Calculated properties

When H interstitial in amorphous In-W-O (In:W = 5:1) (site mean) is calculated with r²SCAN (remark: a learned potential made the glass; not checked against measurements), the lowest single-hop barrier (charge +1, the proton moves to another O) is 0.78 eV.
When the Cl_O defect in melt-quenched amorphous InGaZnO4 (quench rate: 3 K/ps) (site mean) is calculated with HISS (remark: a learned potential made the glass; not checked against measurements; a lower hop is often missed; one hop doesn't show how mobile it is; the sites that gave a value needn't be typical), the lowest single-hop barrier (charge +1, Cl moves to another place) is 2.29 eV.
When amorphous Ga2O3 with one O atom replaced by F (site mean) is calculated with DD-PBE0 (remark: a learned potential made the glass; not checked against measurements; a lower hop is often missed; one hop doesn't show how mobile it is), the lowest single-hop barrier (charge +1, F moves to another place) is 1.41 eV.
We ran r²SCAN on H interstitial in amorphous In-Mg-O (In:Mg = 5:1) (site mean) (remark: a learned potential made the glass; not checked against measurements) and found that its lowest single-hop barrier (charge +1, the proton moves to another O) is 0.59 eV.
We ran r²SCAN on the V_O-2H complex in a-InGaO with In:Ga = 1:1 (site mean) (remark: a learned potential made the glass; not checked against measurements) and found that its lowest single-hop barrier (charge 0, H moves among the metals) is 1.06 eV.
We ran HSE06 on H_O in a-InNbO (In:Nb = 5:1) (site mean) (remark: a learned potential made the glass; not checked against measurements) and found that its lowest single-hop barrier (charge +1, from H on metal to a hydroxyl) is 1.30 eV and its lowest single-hop barrier (charge +1, H moves among the metals) is 1.48 eV.
We ran r²SCAN on amorphous indium zinc oxide (1:1 In:Zn) with one O replaced by Cl (site mean) (remark: a learned potential made the glass; not checked against measurements; a lower hop is often missed; one hop doesn't show how mobile it is) and found that its lowest single-hop barrier (charge +1, Cl moves to another place) is 2.07 eV.
When V_O defect in amorphous Ga-Zn oxide, Ga/Zn = 2/1 (mean across 8 O positions with 3-fold coordination by Ga) is calculated with HSE06 (remark: a learned potential made the glass; not checked against measurements), the lowest single-hop barrier (charge +2, the vacancy moves) is 0.66 eV.
When amorphous gallium zinc oxide (5:1 Ga:Zn) with one O replaced by Cl (site mean) is calculated with DD-PBE0 (remark: a learned potential made the glass; not checked against measurements; a lower hop is often missed; one hop doesn't show how mobile it is), the lowest single-hop barrier (charge +1, Cl moves to another place) is 1.65 eV.
We ran HSE06 on H interstitial in amorphous In-Al-Zn-O (In:Al:Zn = 3:1:2) (site mean) (remark: a learned potential made the glass; not checked against measurements; in r2SCAN it would probably ionise first at some sites) and found that its lowest single-hop barrier (charge -1, H moves among the metals) is 0.75 eV.
When F interstitial in amorphous In-Ga-Zn-O (In:Ga:Zn = 2:1:3) (site mean) is calculated with HISS (remark: a learned potential made the glass; not checked against measurements; a lower hop is often missed; one hop doesn't show how mobile it is), the lowest single-hop barrier (charge -1, F moves to another place) is 1.00 eV.
When interstitial H in amorphous In-Ga oxide (In:Ga = 2:1) (mean over 3 sites with 1 In + 1 Ga around the hydroxyl's O) is calculated with HSE06 (remark: a learned potential made the glass; not checked against measurements), the lowest single-hop barrier (charge +1, the proton moves to another O) is 0.68 eV.
We ran HSE06 on interstitial H in amorphous In-Ge oxide (In:Ge = 5:1) (mean over sites) (remark: a learned potential made the glass; not checked against measurements; only 5 of 18 sites gave a value; in r2SCAN it would probably ionise first at some sites) and found that its lowest single-hop barrier (charge -1, from H on metal to a hydroxyl) is 0.63 eV.
When interstitial F in amorphous In-Ga-Zn oxide (In:Ga:Zn = 2:3:1) (mean over 3 sites with 2 In around the defect's anion) is calculated with HSE06 (remark: a learned potential made the glass; not checked against measurements; a lower hop is often missed; one hop doesn't show how mobile it is), the lowest single-hop barrier (charge -1, F moves to another place) is 1.23 eV.
When O interstitial in amorphous Ga-Zn-O (Ga:Zn = 1:1) (site mean) is calculated with DD-PBE0 (remark: a learned potential made the glass; not checked against measurements; a lower hop is often missed), the lowest single-hop barrier (charge -2, the spare oxide ion moves on) is 0.88 eV.
When F on O's site in amorphous In-Ga-Zn oxide (In:Ga:Zn = 1:1:4) (mean over sites) is calculated with HISS (remark: a learned potential made the glass; not checked against measurements; a lower hop is often missed; one hop doesn't show how mobile it is), the lowest single-hop barrier (charge +1, F moves to another place) is 1.62 eV.